Calculated properties

Crystal; System; Theory; Shortest bond from adsorbate N to surface Cu [Å]
N₂H₄ adsorbed on the bare (111) facet of Cu; molecular adsorbate, areal density 1.14 nm⁻²; rev-vdW-DF2; 2.17